{"formula": "InMgRhZr", "sg": "F-43m, #216", "xc": "PBEsol", "hole conductivity effective mass (directional harmonic mean) [m₀]": 0.776, "VRH shear modulus G [GPa]": 48.58, "E_VRH [GPa]": 129.2, "elastic tensor component C11 [GPa]": 154.1, "elastic tensor component C12 [GPa]": 113.2}
{"formula": "CF₅NS₂", "sg": "P-1, #2", "case": "(100)-plane biaxial strain: +1%", "xc": "LDA", "remark": "doubtful", "hole conductivity effective mass (directional harmonic mean) [m₀]": 7.256}
{"formula": "foordite tin niobate", "case": "-2.4% uniaxial deformation along [100]", "xc": "PBEsol", "hole conductivity effective mass (directional harmonic mean) [m₀]": 0.812, "elastic strain energy [meV atom⁻¹]": 3.335, "uniaxial normal stress (compression negative) [GPa]": -3.158}
{"formula": "t-zirconium dioxide", "case": "+2.25% shear, axes [100] and [001]", "xc": "TASK", "remark": "doubtful", "hole conductivity effective mass (directional harmonic mean) [m₀]": 1.529}
{"formula": "GeSe₄SrZn", "sg": "Ama2, #40", "xc": "PBEsol", "hole conductivity effective mass (directional harmonic mean) [m₀]": 0.395}
{"formula": "SSe₅Sn₃", "sg": "Cm, #8", "xc": "rev-vdW-DF2", "remark": "doubtful", "hole conductivity effective mass (directional harmonic mean) [m₀]": 0.630}
{"formula": "Mg₃O₁₂Si₂Sn₂Zn", "sg": "P1, #1", "xc": "PBEsol", "hole conductivity effective mass (directional harmonic mean) [m₀]": 2.557}
{"formula": "ordered SrTe₀.₂₅Se₀.₇₅", "sg": "I4/mmm, #139", "xc": "MS0", "hole conductivity effective mass (directional harmonic mean) [m₀]": 0.463}
{"formula": "SSb₂Sr₄", "sg": "I4/mmm, #139", "xc": "r²SCAN", "hole conductivity effective mass (directional harmonic mean) [m₀]": 0.382}
{"formula": "B₂Ga₂N₅Y", "sg": "R3m, #160", "xc": "PBEsol", "hole conductivity effective mass (directional harmonic mean) [m₀]": 0.616, "optical transition energy (median) [eV]": 6.737}
{"formula": "C8H12P4", "sg": "P-1", "xc": "HSE06+D3", "remark": "doubtful", "hole conductivity effective mass (directional harmonic mean) [m₀]": 1.325}
{"formula": "Al₄CdSSb₄", "sg": "R3m, #160", "xc": "mTASK", "hole conductivity effective mass (directional harmonic mean) [m₀]": 0.282}
{"formula": "C₂H₁₀N₂O₅", "sg": "P2₁2₁2, #18", "case": "(100)-plane biaxial strain: +2.4%", "xc": "rVV10", "hole conductivity effective mass (directional harmonic mean) [m₀]": 4.395, "elastic strain energy [meV atom⁻¹]": 1.602, "average of the two in-plane principal stresses (tension taken as positive) [GPa]": 1.296}
{"formula": "yttrium oxyorthogermanate", "sg": "C2/c, #15", "xc": "PBEsol", "remark": "doubtful", "hole conductivity effective mass (directional harmonic mean) [m₀]": 2.009}
{"formula": "Cs₃F₂H₄K₃", "sg": "C2, #5", "xc": "r²SCAN", "remark": "doubtful", "hole conductivity effective mass (directional harmonic mean) [m₀]": 1.393}
{"formula": "CdS₂Se₂Zn₃", "sg": "Pmm2, #25", "xc": "LDA", "hole conductivity effective mass (directional harmonic mean) [m₀]": 0.295}
{"formula": "Cd₈Mg₂S₆Se₃Te", "sg": "Pm, #6", "case": "P = 6 GPa", "xc": "r²SCAN", "hole conductivity effective mass (directional harmonic mean) [m₀]": 0.516}
{"formula": "Al2Hf2O7", "sg": "C2/m", "xc": "PBEsol", "hole conductivity effective mass (directional harmonic mean) [m₀]": 1.651}
{"formula": "Ga2Al5Sb7", "sg": "R3m", "xc": "PBEsol", "hole conductivity effective mass (directional harmonic mean) [m₀]": 0.123}
{"formula": "wurtzite cadmium selenide", "sg": "P6₃mc, #186", "case": "+2.25% shear, axes [11-20] and [0001]", "measured": "unstrained CdSe (P63mc): hole mass 0.6 m_e (density-of-states)", "xc": "r²SCAN", "hole conductivity effective mass (directional harmonic mean) [m₀]": 0.299, "elastic strain energy [meV atom⁻¹]": 0.587, "τ_shear [GPa]": 0.289}
{"formula": "Na4SrTe2F2", "sg": "P4/mmm", "case": "at 1 GPa", "xc": "rev-vdW-DF2", "remark": "doubtful: the gap is so narrow that the bands may be inverted", "hole conductivity effective mass (directional harmonic mean) [m₀]": 1.004}
{"formula": "SSeSi", "sg": "P2₁/c, #14", "case": "+2% strain along [001], no Poisson relaxation", "xc": "rMS-RPBEl", "remark": "doubtful", "hole conductivity effective mass (directional harmonic mean) [m₀]": 2.347}
{"formula": "Br₂CSe₄", "sg": "Pna2₁, #33", "xc": "r2SCAN+D3(BJ)", "hole conductivity effective mass (directional harmonic mean) [m₀]": 2.996}
{"formula": "AlBiMg₂O₆", "sg": "R3, #146", "case": "(0001)-plane biaxial strain: -0.8%", "xc": "PBEsol", "remark": "doubtful", "hole conductivity effective mass (directional harmonic mean) [m₀]": 2.201}